{"formula": "gaseous Rh(MeCp)(chd)", "case": "chd: 1,3-cyclohexadiene", "xc": "PBE0-D3(BJ)", "shortest Rh-C distance (centre to ligand) [Å]": 2.088, "longest Rh-C distance (centre to ligand) [Å]": 2.264, "intrinsic atomic orbital charge on the central Rh [e]": 0.69, "Bader charge on the central Rh [e]": 0.47}
{"formula": "gaseous RhCp(C2Me2)⁻", "case": "doublet, anion of: (2-butyne)(cyclopentadienyl)rhodium", "xc": "ωB97X-D3(BJ)", "shortest Rh-C distance (center to ligand) [Å]": 1.980, "longest Rh-C distance (center to ligand) [Å]": 2.354, "C2Me2-Rh-Cp angle [degrees]": 180}